Computed values

LaMnZn2 in P4/mmm by PBE => net moment 0.80 μB per atom